Q: What does HSE06 (relaxed in HSE06) + transition-state theory with r²SCAN prefactors give for H_i in amorphous InGaZnO4 (168-atom cell, configuration 8) (remark: a learned potential made the glass; the activation energy is too high, to judge by measurements; corrected for the glass's own relaxation)?
A: The log10 of the defect's diffusivity in cm²/s (charge +1, at 100 °C) is -19.3, the log10 of the defect's diffusivity in cm²/s (charge +1, at 200 °C) is -15.7, the log10 of the defect's diffusivity in cm²/s (charge +1, at 300 °C) is -13.3 and the log10 of the defect's diffusivity in cm²/s (charge +1, at 400 °C) is -11.6.